According to r2SCAN+rVV10, Cs$_{2}$Na$_{2}$As(0001) [R$\bar{3}$m, rhombohedral] has a surface energy of 0.1 J/m2.
According to r²SCAN, γ-Ba$_{4}$Ta$_{2}$O$_{9}$(10$\bar{1}$0) [P6$_{3}$/m, hexagonal] has a surface energy of 0.9 J/m2.
According to r²SCAN, Nd$_{4}$TiSn$_{3}$O$_{14}$(0001) [R$\bar{3}$m, rhombohedral] has a surface energy of 1.3 J/m2.
According to r²SCAN, Gd$_{2}$O$_{2}$Te(103) [I4/mmm, tetragonal] has a surface energy of 0.8 J/m2.
According to r2SCAN+rVV10, Cd$_{3}$Te$_{2}$Se(001) [I$\bar{4}$m2, tetragonal] has a surface energy of 0.5 J/m2.
At the r2SCAN+rVV10 level, Hf$_{3}$Ge(121) [P4$_{2}$/n, tetragonal] shows a surface energy of 2.4 J/m2.
At the r²SCAN level, Al$_{3}$O$_{3}$N(01$\bar{1}$2) [R$\bar{3}$m, rhombohedral] shows a surface energy of 1.9 J/m2.
According to r2SCAN+rVV10, ZrB$_{12}$(100) [Fm$\bar{3}$m, cubic] has a surface energy of 2.9 J/m2.
According to r²SCAN, the (111) surface of Zr3Ge [P42/n] has a surface energy of 1.9 J/m2.
At the r2SCAN+rVV10 level, TiPt$_{2}$Cu(211) [P4/mmm, tetragonal] shows a surface energy of 2.1 J/m2.
According to r²SCAN, Ca$_{4}$Ti$_{4}$O$_{11}$(1$\bar{1}$1) [P1, triclinic] has a surface energy of 1.1 J/m2.
At the r2SCAN+rVV10 level, the (010) surface of K2CO3 [P21/c] shows a surface energy of 0.5 J/m2.
At the r²SCAN level, ScRh$_{4}$Si$_{2}$(410) [Pnma, orthorhombic] shows a surface energy of 1.9 J/m2.
According to r²SCAN, the (210) surface of YPdAl [Pnma] has a surface energy of 1.3 J/m2.
According to r²SCAN, Y$_{5}$Fe$_{2}$Te$_{2}$(001) [Cmcm, orthorhombic] has a surface energy of 0.6 J/m2.
According to r²SCAN, a (110) slab of SrSmAl3O7 [Cmm2, no. 35] has a surface energy of 2.0 J/m2.